Calculations on Sc₄AgNi₂Cd (R3̄m) with HSE yield an average DOS within approximately ±0.2 eV of the Fermi level of 0.558 states/eV per atom.

With SOGGA11, we obtain for Pu2O3 (P-3m1) (+2.4% uniaxial strain along [11-20]) (remark: doubtful) an average DOS within approximately ±0.2 eV of the Fermi level of 1.817 states/eV per atom and a spin polarization near the Fermi level of 100 %.

With DFT-LDA, we obtain for ScTiFe₂C (P4/mmm) (with the lattice vectors of ScMnFe₂C) an average DOS within approximately ±0.2 eV of the Fermi level of 0.889 states/eV per atom and a maximum local spin moment of 0.000 μB.

With AM05+U+SOC, we obtain for Sn₂HgSeTe₂ (I4/mmm) (with the lattice vectors of Pb₂HgSeTe₂) an average DOS within approximately ±0.2 eV of the Fermi level of 0.253 states/eV per atom.

Calculations on Ru2Ta2C3 (C2/m) (on the lattice of Cr2Ta2C3) with r²SCAN yield an average DOS within approximately ±0.2 eV of the Fermi level of 0.448 states/eV per atom, a Voigt–Reuss–Hill shear modulus of 144.6 GPa, a modulus of elasticity (Hill average) of 384.5 GPa, a Poisson's ratio (Hill) of 0.330, a longitudinal sound speed in the polycrystalline material of 6.575 km/s and an isotropic aggregate VS of 3.314 km/s.

With r2SCAN+rVV10, we obtain for Ti₂PtAl₃ (Cmmm) (shear strain of +4.5% between the [100] and [010] directions) an average DOS within approximately ±0.2 eV of the Fermi level of 0.615 states/eV per atom.

With GGA-PBEsol, we obtain for AlGa₃AsSb₃ (P3m1) ((0001) biaxial strain, ε = +1%) an average DOS within approximately ±0.2 eV of the Fermi level of 0.040 states/eV per atom, an E_strained − E_unstrained of 1.881 meV/atom and a mean in-plane stress (negative in compression) of 1.179 GPa.

With GGA-PBEsol, we obtain for NbW₆Al (P4/mmm) ((001) biaxial strain, ε = +0.8%) an average DOS within approximately ±0.2 eV of the Fermi level of 0.756 states/eV per atom, an E_strained − E_unstrained of 2.160 meV/atom and a mean in-plane stress (negative in compression) of 2.799 GPa.